Q: What does r²SCAN+rVV10, without spin-orbit coupling, over all directions give for BN (Fmm2)?
A: The electron band mass is 0.47 m0.

Q: What does HSE06 with spin-orbit coupling where it matters, over all directions give for TaGa2SbO8 (P2/c) (carriers: electrons)?
A: The electron band mass is 0.45 m0.

Q: What does r²SCAN+rVV10, without spin-orbit coupling, over all directions give for Mg9Zn2O10(OH)F (R-3m)?
A: The electron band mass is 0.51 m0.

Q: What does HSE06 with spin-orbit coupling where it matters, over all directions give for ThTeS (Pnma) (carriers: electrons)?
A: The electron band mass is 0.64 m0.

Q: What does r²SCAN, without spin-orbit coupling, over all directions give for stillwellite-type BaBAsO5?
A: The electron band mass is 0.55 m0.

Task: estimate the r²SCAN result for Pb3Al4O9 (Cmm2).
Answer: electron band mass 0.42 m0

Q: What does HSE06 with spin-orbit coupling where it matters, over all directions give for Nd4O5Te (P-3m1) (remark: without spin-orbit coupling)?
A: The electron band mass is 0.65 m0.

Q: What does r²SCAN+rVV10 give for LiLu2AgO4 (P-3m1)?
A: The electron band mass is 1.12 m0.

Task: estimate the r²SCAN+rVV10 result for ZnCl2 (P42/mnm).
Answer: electron band mass 0.38 m0

Q: What does r²SCAN give for BeMg3S4 (Pmn21)?
A: The electron band mass is 0.31 m0.

Q: What does r²SCAN+rVV10 give for KNaAg4V2O8 (P-1)?
A: The electron band mass is 1.34 m0.

Q: What does r²SCAN, over all directions give for PtNaAsS2 (Pca21)?
A: The electron band mass is 0.46 m0.

Q: What does r²SCAN+rVV10 give for MoCa3O6 (R-3)?
A: The electron band mass is 2.40 m0.

Task: estimate the r²SCAN, without spin-orbit coupling, over all directions result for MgLi2C3 (P-4n2).
Answer: electron band mass 0.43 m0

Q: What does r²SCAN, without spin-orbit coupling, over all directions give for Ca3PbCdS5 (Cm)?
A: The electron band mass is 1.59 m0.

Q: What does r²SCAN, without spin-orbit coupling, over all directions give for Cu2MgSiS4 (Pmn21)?
A: The electron band mass is 0.30 m0.